1. PaHTe₂ (space group R3m): r2SCAN+rVV10 average Bader volume of Pa 19.9 Å³, average Bader volume of H 6.5 Å³, average Bader volume of Te 37.6 Å³
2. FeGeMoO₆ (space group P4₂nm): r2SCAN+U average Bader volume of Fe 7.5 Å³, average Bader volume of Ge 6.1 Å³, average Bader volume of Mo 9.3 Å³, average Bader volume of O 11.6 Å³
3. Ga₂Ca₅N₄ (space group Cmce): DFT (r2SCAN) average Bader volume of Ca 14.1 Å³, average Bader volume of Ga 20.3 Å³, average Bader volume of N 18.6 Å³
4. ordered Cd₀.₅Zn₀.₅Te (space group I4̄2d): r2SCAN+rVV10 average Bader volume of Cd 24.2 Å³, average Bader volume of Zn 17.0 Å³, average Bader volume of Te 41.7 Å³
5. PaCoBiO₅ (space group C2/c): r2SCAN+U average Bader volume of Bi 20.3 Å³, average Bader volume of Co 12.0 Å³, average Bader volume of Pa 15.9 Å³, average Bader volume of O 15.0 Å³
6. PtPd₆Mg (space group Fm3̄m): DFT (r2SCAN) average Bader volume of Mg 5.3 Å³, average Bader volume of Pd 16.2 Å³, average Bader volume of Pt 17.0 Å³
7. SmLaNBr₃ (space group C2/m): r2SCAN+rVV10 average Bader volume of La 21.0 Å³, average Bader volume of Sm 17.9 Å³, average Bader volume of N 18.2 Å³, average Bader volume of Br 35.9 Å³
8. RhY₂Te (space group R3m): r2SCAN+rVV10 average Bader volume of Y 16.4 Å³, average Bader volume of Rh 32.5 Å³, average Bader volume of Te 39.6 Å³